Q: What does DFT-r2SCAN give for NaLiGeF6 (space group P312)?
A: The static permittivity is 4.7.

Task: estimate the DFT-PBEsol result for SrZnPtO4 (space group P2/m).
Answer: static permittivity 11.5

Task: estimate the r2SCAN+D4 result for Zn2CdTeO6 (space group R3).
Answer: static permittivity 14.5

Q: What does DFT-PBEsol give for Li2LaAlO4 (space group I-42m) (+0.8% biaxial strain in the (110) plane)?
A: The static permittivity is 14.7.

Task: estimate the DFT-r2SCAN result for Mg2Al3InO8 (space group Cm) (on the lattice of Mg2Al3GaO8).
Answer: static permittivity 12.6

Q: What does DFT-PBEsol give for GeO2 (space group C2/m)?
A: The static permittivity is 11.8.
Experimentally, GeO2 (phase not stated) has a static permittivity of 7.44 (in the basal plane, 298 K, infrared).

Q: What does DFT-PBEsol give for LiAlSiO4 (space group I-4)?
A: The static permittivity is 5.5.
Experimentally, LiAlSiO4 (β-eucryptite) has a static permittivity of 5.5 (ceramic, 99% dense, sintered with 3% Li2O-GeO2 glass).

Task: estimate the DFT-PBEsol result for B3NP2 (space group Imm2) (remark: doubtful).
Answer: static permittivity 9.8

Task: estimate the DFT-PBEsol result for Cs3NaMoWO8 (space group P3m1) (-1% biaxial strain in the (0001) plane).
Answer: static permittivity 8.8

Task: estimate the DFT-PBEsol result for ScInN2 (space group Pmmn).
Answer: static permittivity 42.1

Task: estimate the DFT-r2SCAN result for CsRbLi2Zn2O4 (space group C222) (+1% uniaxial strain along [001]).
Answer: static permittivity 13.2

Q: What does DFT-r2SCAN give for BaCaSe2 (space group R-3m)?
A: The static permittivity is 12.0.

Task: estimate the DFT-r2SCAN result for Al2GeSe (space group I-42d) (+3% biaxial strain in the (001) plane, other dimensions held).
Answer: static permittivity 13.1

Task: estimate the DFT-PBEsol result for InAl3Sb4 (space group I-42m) (+2% biaxial strain in the (100) plane) (remark: doubtful).
Answer: static permittivity 15.1

Task: estimate the DFT-r2SCAN result for Bi2Si2O7 (space group C2/m) (at 6 GPa).
Answer: static permittivity 15.6

Task: estimate the DFT-PBEsol result for RbPbIrH6 (space group P3m1).
Answer: static permittivity 20.0